Crystal; Space group; System; Theory; Remark; Result
ZrRuMnAl; F-43m; -; DFT (PBEsol); -; E_f -0.42 eV per atom
K₃SeO₄F; I4/mcm; -; SevenNet-0 (machine-learned potential); -; cell volume per atom 18.1 Å³ per atom
A15 V₃Au; -; -; HSE06 hybrid DFT; -; density of states N(E) averaged over approximately EF ± 0.2 eV 0.589 states/eV per atom
Ti6NiAl; Pm-3; +1% biaxial strain in the (001) plane, other dimensions held; MEAM (force field); -; "energy relative to the unstrained structure 3.210 meV per atom; half-trace of the in-plane stress tensor (compression negative) 3.089 GPa"
VCuSn₂; P4/mmm; -; r2SCAN meta-GGA; "not the ground state; doubtful"; cell volume per atom 17.7 Å³ per atom
ordered In₀.₆₂₅Ga₀.₃₇₅Sb; C2/m; -; r2SCAN meta-GGA; -; density of states N(E) averaged over approximately EF ± 0.4 eV 0.556 states/eV per atom
Mo4CrSi3; I4/mcm; -1% biaxial strain in the (100) plane; MACE-MPA-0 (machine-learned potential); -; "energy relative to the unstrained structure 3.786 meV per atom; half-trace of the in-plane stress tensor (compression negative) -4.537 GPa"
YZnIn; C2/m; -; DFT (PBEsol); -; cell volume per atom 21.8 Å³ per atom